First-principles data

HSE06-D3(BJ)//r²SCAN+rVV10 predicts that the reaction Si-H* + SiH3(NSi2H6) → Si-SiH3* + disilazane (ligand exchange on a hydrogen-ended surface) on dimerized silicon (100)-(2×1) with one Si–H bond per dimer atom (1.18 nm² supercell) (remark: its k-points omit Γ, so the gap may be too wide) has a lowest unoccupied level of the slab (after the step, with any gaseous product gone, relative to vacuum) of -3.40 eV.

HSE06-D3(BJ)//r²SCAN+rVV10 predicts that the reaction O-H* + SiH2Me2 → O-SiHMe2* + H2 (first ligand exchange) on a-SiO₂ surface with an areal OH density of 4.1 × 10¹⁴ cm⁻² (1.45 nm² supercell) (remark: one patch of a glass that a learned potential made) has a lowest unoccupied level of the slab (after the step, with any gaseous product gone, relative to vacuum) of -1.54 eV.

r²SCAN+rVV10 predicts that the reaction CH3* + H* → CH4(g) (recombinative desorption) at two neighbouring top atoms (Si-CH3 and Si-H) on 4H-SiC(0001) slab with the remaining surface sites capped by H atoms (0.98 nm² supercell) (remark: its k-points omit Γ, so the gap may be too wide) has a lowest unoccupied level of the slab (after the step, with any gaseous product gone, relative to vacuum) of -3.62 eV.

HSE06-D3(BJ)//r²SCAN+rVV10 gives the etch step *Si + *NH2 + HCl(g) → *Si-Cl + NH3(g) (HCl turning NH2 into NH3; once the site has reacted with 2 HCl) on clean β-Si₃N₄(0001) surface (1.50 nm² surface cell) (remark: the surface is metastable, as it has a lower form) a lowest unoccupied level of the slab (after the step, with any gaseous product gone, relative to vacuum) of -3.82 eV.

HSE06-D3(BJ)//r²SCAN+rVV10 predicts that the etch step (*Ge)2(*GeH)GeH + HCl(g) → (*Ge)2(*GeH)GeCl + H2(g) (HCl replacing H) on dimerized Ge(100)-(2×1) with one terminal Ge-H bond per dimer atom (1.28 nm² surface cell) (remark: its k-points omit Γ, so the gap may be too wide) has a lowest unoccupied level of the slab (after the step, with any gaseous product gone, relative to vacuum) of -3.67 eV.